Calculated properties

* LaCN2F (Cmcm, no. 63): DFT (r2SCAN) theoretical density 4.95 g/cm³, energy above the lowest-energy combination of other phases -18 meV atom⁻¹, crystal binding energy relative to isolated atoms 6.30 eV/atom
* CaLiCsS2 (I-4m2, no. 119): DFT (r2SCAN) atomic volume 29.4 Å3/atom
* metaboric acid (HBO2) (R3, no. 146): hybrid DFT (HSE06) calculated electronic band gap 8.39 eV
* NbLaBa2O6 (C2/m, no. 12): hybrid DFT (HSE06) calculated Eg^dir 4.67 eV
* BaB2C6 (Fmm2, no. 42): PBEsol, Reuss's bound at 300 K PBEsol Reuss bulk modulus KR at 300 K 92.9 GPa
* Al3LaC3 (P63/mmc, no. 194): DFT (r2SCAN) net magnetic moment μ 0.00 μ_B/atom
* Al2YSbSe6 (Pm, no. 6): r2SCAN+rVV10 atomic volume 27.7 Å3/atom
* CdCsSb (P213, no. 198): r2SCAN+rVV10 formation energy -0.46 eV/atom